Simulation summary

compound; system; theory; remark; result
HfO2 (amorphous, 6.7 surface F per nm²); reaction SiMe3(NMe2) → SiMe3* + NMe2* (SiMe3(NMe2) = (dimethylamino)trimethylsilane), lateral cell area 1.19 nm², under 10 Pa of gas; transition-state theory on HSE06-D3(BJ)//r²SCAN+rVV10; "r2SCAN+rVV10 missed its lab check on sticking probabilities; a lower path may exist; one patch of a glass that a learned potential made; the product can fall back, so it assumes a further step that takes 1 s; the slab has a lower form; with estimated vibrations"; "log10 of the site-normalised net rate (s⁻¹) at 150 °C, parallel reactions not considered -5.5; log10 of the site-normalised net rate (s⁻¹) at 250 °C, parallel reactions not considered -4.4; log10 of the site-normalised net rate (s⁻¹) at 350 °C, parallel reactions not considered -6.1; log10 of the site-normalised net rate (s⁻¹) at 450 °C, parallel reactions not considered -7.4"
a free-standing (101) film of 6 cation layers cut from tetragonal (P42/nmc) ZrO2; indexed on a 3.6 × 3.6 × 5.2 Å cell, bare, doped with 1 Si for Zr per 45 Å² cell, dopants in the middle layers; r²SCAN+rVV10; "not checked against measurements; the k-mesh can miss a band edge"; "E_vac − E_VBM at the surface with the higher E_vac 7.20 eV; ionisation potential referenced to the lower of the two faces' vacuum levels 7.12 eV; E_vac − E_CBM at the surface with the higher vacuum level 2.92 eV; depth of the conduction band minimum below the lower of the two surface vacuum levels 2.83 eV; calculated Eg (counting any surface states) 4.28 eV"